First-principles data

## HfZrTi2O8 [P-4m2]
DFT (PBEsol) results
remark: without LO-TO splitting
highest phonon wavenumber at q = 0 (without LO–TO splitting): 680 cm^-1

## NbTiMo2 [Fm-3m]
DFT (PBE) results
DOS near EF (about ±0.2 eV): 1.089 states/eV per atom
Fermi-surface average of vF: 5.087 10⁵ m/s

## gamma-Si3N4 [Fd-3m, #227]
DFT (PBEsol) results
a-axis length: 7.740 Å
calculated density: 4.019 g cm⁻³
avg. NN distance rNN: 1.805 Å
min. N–1NN distance: 1.775 Å
d_max from N to its first coordination shell: 1.879 Å
expt.: a = 7.8 Å (γ, powder, X-ray diffraction), density = 3.93 g/cm³ (γ, powder, X-ray density, X-ray diffraction)

## TaReS2Se2 [P3m1, #156]
vdW-DF2 results
magnetization M: 0.0 μB per atom